* ZrHfSi₂(010) surface (P2₁/m, #11), 7.5 Å thick: r2SCAN meta-GGA (remark: doubtful: it includes the strain energy of another functional's geometry) E_surf 1.92 J m-2
* Sc₂PBr₃ (P4/mmm, #123), neutral Hᵢ, supercell of 24 atoms: GGA-PBE mean density of states in a window of roughly ±0.4 eV centred on EF 0.238 states/eV per atom